DFT results

[PBEsol] ZrTiRu in I4mm: DOS within ~0.2 eV of E_F = 0.917 states/eV per atom, mean Fermi velocity ⟨v_F⟩ = 3.092 10⁵ m/s, isotropic shear modulus μ (Hill approximation) = 70.26 GPa, E_VRH = 184.1 GPa, elastic constant C11 = 291.1 GPa, elastic constant C12 = 101.6 GPa
[LDA+U] hexagonal Al2CuAgO4 in P-6m2: isotropic shear modulus μ (Hill approximation) = 73.59 GPa, E_VRH = 195.3 GPa, elastic constant C11 = 322.4 GPa, elastic constant C12 = 89.23 GPa, elastic constant C13 = 86.67 GPa
[PBEsol] orthorhombic Cd2MgSeTe2 in Imm2: lattice parameter a = 4.492 Å, b = 4.487 Å, cell length c = 18.77 Å, mass per unit volume = 5.119 g/cm^3, mean nearest-neighbour (NN) spacing = 2.706 Å, avg. distance from Mg to its 4 NNs = 2.688 Å
[HSE06] tetragonal Mo2NbTa in P4/mmm: DOS within ~0.2 eV of E_F = 0.603 states/eV per atom, mean Fermi velocity ⟨v_F⟩ = 7.019 10⁵ m/s